With LDA, we obtain for ordered ZrSe1.2Te0.8 (#164) (remark: doubtful: it includes the strain energy of another functional's geometry) a formation energy of -1.1 eV atom⁻¹.
Calculations on Zr3Ni4 (#139) with BEEF-vdW yield a formation energy of -0.3 eV atom⁻¹.